rev-vdW-DF2 run on reaction Al(N(CH3)3)* → Al* + N(CH3)3* on Al-terminated γ-TiAl(110) finished: Al-N distance in the transition state (breaking bond) = 3.06 Å, magnitude of the transition state's imaginary frequency (rigid slab) = 56 cm-1, net Bader charge on the adsorbate in the transition state = -0.12 e, zero-point correction to the forward barrier = -0.06 eV
r2SCAN ΔSCF on r2SCAN+rVV10 geometries run on hydroxylated α-cristobalite SiO2(101) (single silanols, 4.9 OH/nm²), N atom (in C6H19N3Sb; bonded to 2 C and Sb) of reacted Sb(NMe2)3 (turned into C6H19N3Sb (with H from the slab, on O)), coverage 0.61 × 10¹⁴ cm⁻² (remark: not checked against measurements; other products may be lower; less sure, as electrons probably drifted into a level that the hole pulls down) finished: core-level N 1s binding-energy shift (relative to N bonded to 2 C and Sb in gaseous Sb(NMe2)3) = -0.02 eV, final-state (screening) part of the N 1s shift (relative to N bonded to 2 C and Sb in gaseous Sb(NMe2)3) = -0.62 eV